At the r2SCAN level, Li5BN4 [P4/mmm] shows a largest atomic magnetic moment of 0.40 μ_B, a volume magnetization μ0M of 0.00 T and an energy of the lowest non-ferromagnetic order relative to the ferromagnetic state of -17 meV per magnetic atom.
According to r²SCAN+rVV10, SrZrTe3 [Pnma] has a cell volume per atom of 31.9 Å³ per atom.
At the r²SCAN+rVV10 level, Mg2HgTe3 [Cc] shows a magnetization M of 0.00 μ_B/atom.
According to HSE06, Cs3RbPb2Si2 [P1] has a calculated electronic band gap of 1.19 eV.
At the r2SCAN level, AlS [P63/mmc] shows a bulk modulus K of 25 GPa.
According to r2SCAN, a (213)-oriented CuMnS2 surface [I-42d] has a surface formation energy of 0.62 J m⁻².
According to r²SCAN+U, TiVO2 [Pbcm] has a magnetization M of 0.00 μ_B/atom.
At the r²SCAN+U level, Ca3VO4 [I4/mmm] (temperature: 300) (remark: without scattering by spins) shows a lattice thermal conductivity along the most conductive direction at 300 K (BTE, r2SCAN+U) of 19.48 W m⁻¹ K⁻¹, an average lattice thermal conductivity of the isotopically pure crystal at 300 K (BTE, r2SCAN+U) of 18.83 W m⁻¹ K⁻¹, an a-axis lattice thermal conductivity κ_lat at 300 K (r2SCAN+U, phonon BTE) of 19.48 W m⁻¹ K⁻¹, a lattice thermal conductivity along the b axis at 300 K (BTE, r2SCAN+U) of 19.48 W m⁻¹ K⁻¹ and a κL along c at 300 K (r2SCAN+U, phonon BTE) of 17.11 W m⁻¹ K⁻¹.
According to r2SCAN, MgCd2ZnSb4 [Pc] (temperature: 300) has a r2SCAN-BTE phonon thermal conductivity at 300 K, maximised over all directions of 1.27 W m⁻¹ K⁻¹, a r2SCAN-BTE orientationally averaged lattice thermal conductivity at 300 K in the isotopically pure limit of 1.10 W m⁻¹ K⁻¹, a Γ_4ph/Γ_total of heat-carrying phonons at 300 K (r2SCAN, BTE) of 12.0 %, a phonon mean free path at which the normalized cumulative κL reaches 0.5 (BTE with r2SCAN, T = 300 K) of 74.0 nm, a κ_lat along the a axis at 300 K from the phonon Boltzmann equation in r2SCAN of 1.02 W m⁻¹ K⁻¹ and a b-axis lattice thermal conductivity at 300 K from the Boltzmann transport equation with r2SCAN of 1.02 W m⁻¹ K⁻¹.
According to r2SCAN, Sm9Ga4 [I4/m] has a modulus of rigidity of 26 GPa and a Young's modulus E of 66 GPa.
According to Boltzmann equation in r²SCAN+U, K15NaNi8O16 [P4/mmm] (temperature: 300) has an average phonon linewidth-to-frequency ratio at 300 K from the Boltzmann transport equation with r2SCAN+U of 8.11 %.
At the r2SCAN level, TaFeB [P-62m] shows a cell volume per atom of 11.0 Å³ per atom.